Simulation summary

r2SCAN+D4 run on ordered Mg₀.₂Zn₀.₈Se (I4̄m2) finished: mean electron effective mass = 0.14 m_e
optB88-vdW run on Cu₂HfBr₆ (copper hafnium bromide) (R3̄) finished: mean electron effective mass = 0.81 m_e
MS0 run on RbGaGeBr₆ (P312) finished: mean electron effective mass = 1.00 m_e
r2SCAN+SOC run on AuAgCl₆ (gold silver chloride) (P312) (remark: doubtful: the gap is so narrow that the bands may be inverted) finished: mean electron effective mass = 1.08 m_e
TASK run on SiGe₅ (P6₃mc) (remark: doubtful) finished: mean electron effective mass = 0.13 m_e
r2SCAN run on YAgOSe (P4/nmm) finished: mean electron effective mass = 0.25 m_e
rVV10 run on Mg₄HgSTe₄ (R3m) finished: mean electron effective mass = 0.10 m_e
LDA run on YHTeSe (Pm) finished: mean electron effective mass = 0.45 m_e
rev-vdW-DF2 run on Al₃As₃Si₃Se₂S (P31m) (remark: doubtful) finished: mean electron effective mass = 0.44 m_e
HSE06 run on AlIn₅SbAs₅ (P1) finished: mean electron effective mass = 0.06 m_e
SG4 run on PbZn4Te5 (Imm2) finished: mean electron effective mass = 0.64 m_e
PBEsol run on PbZn₃Te₂Se₂ (Cmm2) finished: mean electron effective mass = 0.24 m_e
PBEsol run on Cs₅AuO₂Se (P4/mmm) (remark: doubtful) finished: mean electron effective mass = 0.95 m_e
vdW-DF-cx run on Ag₂AuTlTiS₄ (P4̄2m) finished: mean electron effective mass = 0.99 m_e
HSE06 run on SrCa₂Sb₂ (strontium calcium antimonide) (P3̄m1) finished: mean electron effective mass = 0.52 m_e
TASK run on SrAlGaTe₄ (strontium aluminum gallium telluride) (I222) finished: mean electron effective mass = 0.30 m_e
PBEsol run on Sc₂AlGaN₄ (scandium aluminum gallium nitride) (C2/m) (remark: doubtful) finished: mean electron effective mass = 0.43 m_e
mBJ run on rubidium silver bismuth chloride (Rb₂AgBiCl₆) (Fm3̄m) finished: mean electron effective mass = 0.50 m_e
PBEsol run on CaAuO₂ (calcium gold oxide) (C2/m) finished: mean electron effective mass = 0.35 m_e
TASK run on ordered Hg₀.₁₂₅Zn₀.₈₇₅S (P3m1) finished: mean electron effective mass = 0.38 m_e
WC run on intermetallic LiZrPtGa (F4̄3m) finished: mean electron effective mass = 1.85 m_e
r2SCAN run on InGa₅B₂P₈ (R3m) (remark: doubtful: the gap is so narrow that the bands may be inverted) finished: mean electron effective mass = 0.23 m_e
rev-vdW-DF2 run on B₂NP (P4̄m2), +1.6% equibiaxial strain in (001) finished: mean electron effective mass = 0.30 m_e
mBJ run on Ba₂AlBiO₆ (barium aluminum bismuth oxide) (Fm3̄m) finished: mean electron effective mass = 0.18 m_e
r2SCAN+D3(BJ) run on Li₂TeIBr₅ (Cm) (remark: doubtful) finished: mean electron effective mass = 0.54 m_e
r2SCAN run on CdGaSbTe (R3m) (remark: doubtful: the gap is so narrow that the bands may be inverted) finished: mean electron effective mass = 0.02 m_e
PBEsol run on Fr₂K₂BrCl₃ (Pm) finished: mean electron effective mass = 0.37 m_e
optB86b-vdW run on Zn₃STeSe (Cc) finished: mean electron effective mass = 0.11 m_e
r2SCAN run on CsRbLi2BrCl3 (Cm) finished: mean electron effective mass = 0.45 m_e
r2SCAN run on Hf2SnSiO8 (Cmm2) finished: mean electron effective mass = 0.64 m_e
PBEsol run on Pb2Sb2O7 (C2/m) (remark: doubtful) finished: mean electron effective mass = 0.53 m_e
PBEsol run on CaMgS₂O₈ (P3̄m1) finished: mean electron effective mass = 0.65 m_e